(110)-oriented cubic BaF₂ surface in Fm3̄m, fluorite-type structure, 15.3 Å slab, with a stepped cut in a cell of 4.38 × 12.39 Å, for the Ba atom 2.14 Å below the outermost atom; r²SCAN; q_Bader 1.72 e; closest Ba-F contact 2.594 angstrom
Si in Fd-3m, (311) surface, 18.0 Å slab, with a stepped cut in a cell of 7.69 × 13.33 Å at 73°, on one of the slab's two faces, for the Si atom 1.20 Å below the outermost atom; r²SCAN; q_Bader 0.10 e; closest Si–Si separation 2.306 angstrom
(100)-oriented cubic AuAl₂ surface in Fm3̄m, fluorite-type structure, 18.0 Å slab, with a stepped cut in a cell of 4.25 × 8.49 Å, for the Al atom 1.24 Å below the outermost atom; r²SCAN; q_Bader 1.84 e; closest Al-Au contact 2.457 angstrom
HfO2 in P21/c, (001) surface, baddeleyite structure, axes a < b < c, β = 100°, 15.6 Å slab, cut between atomic planes 0.21 Å apart, with O outermost on both sides, reconstructed in a cell of 5.11 × 10.36 Å, on one of the slab's two faces, for the O atom 0.21 Å below the outermost atom; r²SCAN; q_Bader -1.26 e; closest O-Hf contact 1.959 angstrom
(111)-oriented cubic NbC surface in Fm3̄m, 15.5 Å slab, with a stepped cut in a cell of 6.34 × 6.34 Å at 60°, on one of the slab's two faces, for the C atom 0.97 Å below the outermost atom; r²SCAN; q_Bader -1.51 e; closest C-Nb contact 1.977 angstrom
(211)-oriented cubic NaCl surface in Fm3̄m, 16.0 Å slab, with a stepped cut in a cell of 7.92 × 9.69 Å, for the Na atom 0.83 Å below the outermost atom; r²SCAN; q_Bader 0.89 e; closest Na-Cl contact 2.682 angstrom
(110)-oriented cubic PbTe surface in Fm3̄m, 16.2 Å slab, with a stepped cut in a cell of 6.54 × 9.24 Å, for the Pb atom 0.28 Å below the outermost atom; r²SCAN; q_Bader 0.71 e; closest Pb-Te contact 3.032 angstrom
(100)-oriented cubic RuSi surface in Pm3̄m, 17.5 Å slab, with a stepped cut in a cell of 4.12 × 4.12 Å, for the Ru atom 1.18 Å below the outermost atom; r²SCAN (remark: r2SCAN probably overstates the clean faces' magnetism); q_Bader -0.91 e; closest Ru-Si contact 2.376 angstrom
(011̄2)-oriented hexagonal AlN surface in P6₃mc, wurtzite structure, 18.3 Å slab, with a stepped cut in a cell of 6.21 × 7.96 Å at 67°, on one of the slab's two faces, for the Al atom 1.30 Å below the outermost atom; r²SCAN (remark: may depend on the slab's thickness); q_Bader 2.39 e; closest Al-N contact 1.992 angstrom